formula, symmetry, method, remark, ΔH_mix relative to CsRbSnI6 (F-43m) and CsRbSnBr6 (F-43m) [meV/atom]
CsRbSnI4Br2, I-4m2, HSE06, doubtful: it includes the strain energy of another functional's geometry, 3.774
CsRbSnI2Br4, #119, HSE06, doubtful: it includes the strain energy of another functional's geometry, 5.001
CsRbSnIBr5, #44, HSE06, doubtful: it includes the strain energy of another functional's geometry, 3.778